Calculated properties

orthorhombic Ag1 Cu1 In4 [Fmmm], lithium-for-copper substitution, 1 of 4 replaced | r²SCAN | substitutional energy: -0.48 eV